Computed values

formula, symmetry, method, B0 [GPa]
hexagonal Nb₂Co₃Al, "P6₃/mmc, hexagonal", PBEsol, 224